DFT-PBEsol gives Mg$_{2}$Zr$_{2}$Sc (I4/mmm, No. 139) a lowest zone-center optical phonon frequency (negative if imaginary) of 92.27 cm⁻¹. DFT (LDA) gives CBrN (P4/nmm, No. 129) (under 1.5 GPa) a lowest zone-center optical phonon frequency (negative if imaginary) of 84.12 cm⁻¹. MACE-MPA-0 (machine-learned potential) gives RbCoO6Br (P312) a lowest zone-center optical phonon frequency (negative if imaginary) of 63.75 cm⁻¹. EAM (force field) gives PtAu2Fe4 (Cmmm) a lowest zone-center optical phonon frequency (negative if imaginary) of 28.88 cm⁻¹. SevenNet-l3i5 (machine-learned potential) predicts that Sc$_{5}$FePd$_{4}$ (P4/mmm, No. 123) has a lowest zone-center optical phonon frequency (negative if imaginary) of 26.18 cm⁻¹. GAM gives UNi$_{5}$ (F$\bar{4}$3m, No. 216) (biaxial ε$_{∥}$ = +3%, (001) plane) a lowest zone-center optical phonon frequency (negative if imaginary) of 98.55 cm⁻¹. DFT-PBEsol predicts that Ta$_{2}$P (I4/mcm, No. 140) has a lowest zone-center optical phonon frequency (negative if imaginary) of 100.7 cm⁻¹. DFT-PBEsol predicts that RuCuO3 (R-3) has a lowest zone-center optical phonon frequency (negative if imaginary) of -165.4 cm⁻¹.